DFT results

compound & space group & system & functional & remark & Fermi contact term for ⁶⁹Ga [MHz] & b(⁶⁹Ga) (axial hf term, A∥ = a + 2b) [MHz] \\
\hline
wurtzite GaN & P63mc & Fe on Ga's site next to O on N's site, charge 0, spin 2, about Cs symmetry, nucleus: Ga with 4 N at 1.91 to 1.97 Å, 3.18 Å from the atom with the most spin, mean of 2 alike & DD-PBE0 on HSE06 geometries & the isotropic part lacks core polarization & 5.67 & 0.65 \\
beta-Ga2O3 & C2/m & Be on Ga's site next to Be on Ga's site, charge -1, spin 1/2, on the Ga site with 4 O at a mean 1.84 Å and the Ga site with 4 O at a mean 1.84 Å, about Cs symmetry, nucleus: Ga with 6 O at 1.92 to 2.21 Å, 4.41 Å from the atom with the most spin, mean of 2 alike & DD-PBE0 on HSE06 geometries & the isotropic part lacks core polarization & -1.53 & 0.51 \\